formula  system  theory  remark  result
gaseous PtCl(CO)  name: carbonylchloroplatinum  ωB97M-V//ωB97X-D3(BJ)  -  E(cation, optimized) − E(cation, neutral geometry) -0.53 eV; ΔE_relax (anion, neutral geometry → anion geometry) -0.15 eV
one Cs atom on suspended single-layer 1H-MoS₂ with a vacancy cluster of one Mo plus its six nearest-neighbour S atoms  -  r²SCAN+rVV10  this method missed its lab check; the empty opening is metastable  E_sheet + E_free atom − E_sheet+atom at the most stable site 3.81 eV; energy at the top of the pass-through barrier, relative to the atom far from the sheet -1.87 eV; energy at the most stable site relative to bulk Cs -3.03 eV; energy of the penetration transition state referenced to bulk Cs -1.10 eV; energy relative to an adatom on the pristine sheet at its deepest site -1.63 eV; energy of the penetration transition state referenced to the adatom on the pristine sheet 0.31 eV
gaseous InO  name: indium monoxide  PBE0-D3(BJ)//ωB97X-D3(BJ)  not checked against measurements  VIE 8.98 eV; adiabatic ionisation energy (cation relaxes to weakly associated fragments) 8.88 eV; E(neutral) − E(anion) with both at the neutral equilibrium geometry 1.81 eV; adiabatic electron affinity EA_ad 2.06 eV; VDE (anion) 2.10 eV
SiHF₃ on CsCl-structured RuSi(110), mixed Ru/Si termination  -  optB88-vdW//rev-vdW-DF2  the same calculation in rev-vdW-DF2 missed its lab check; a pose with a barely broken bond is lower; some starts fell apart, so it may be short-lived  E_ads (negative if bound) -0.27 eV; ΔE_form with HF, SiH₄ and H₂ gases as the energy reference -4.34 eV